formula & system & method & remark & result \\
\hline
Ru (0001), bare & (cyclopentadienyl)tris(dimethylamido)hafnium adsorbed on a full inhibitor layer of butyltrihydroxysilane (bound by Si(nBu)(OH)3 → SiC4H11O3* + ½ H2; 5.1 per nm²), less one molecule per cell,, 1.57 nm² surface unit cell, gas-phase pressure of 10 Pa & transition-state theory on rev-vdW-DF2//r2SCAN+rVV10 & not checked against measurements; the reference layer relaxed to a lower form; with estimated vibrations & log10(equilibrium coverage) of the molecularly adsorbed species at 250 °C, as a fraction of sites and with reactions neglected -10.3 \\
hydroxylated rutile SnO2(110), with 4.7 terminal OH and 4.7 bridging OH per nm² & MoOCl4 adsorbed, 1.29 nm² cell, gas at 10 Pa & transition-state theory on r2SCAN+rVV10 & not checked against measurements; a lower, reacted state exists; includes a surface proton's move; sensitive to the slab's thickness & log10(equilibrium coverage) of the molecularly adsorbed species at 250 °C, as a fraction of sites and with reactions neglected -1.6 \\
W (110), bare & TaCl5 adsorbed on a full inhibitor layer of butanethiol (bound by BuSH → C4H9S* + ½ H2; 6.1 per nm²), 1.48 nm² surface unit cell, gas-phase pressure of 10 Pa & transition-state theory on rev-vdW-DF2//r2SCAN+rVV10 & not checked against measurements; with estimated vibrations & log10(equilibrium coverage) of the molecularly adsorbed species at 400 °C, as a fraction of sites and with reactions neglected -9.2 \\
bare Co(0001) & dicarbonyl(cyclopentadienyl)cobalt adsorbed on a full inhibitor layer of acetylacetone (enol) (bound by Hacac → C5H7O2* + ½ H2; 2.7 per nm²), less one molecule per cell,, 1.47 nm² cell, gas at 10 Pa & transition-state theory on optB88-vdW//r2SCAN+rVV10 & not checked against measurements; with estimated vibrations & log10(equilibrium coverage) of the molecularly adsorbed species at 250 °C, as a fraction of sites and with reactions neglected 0.0 \\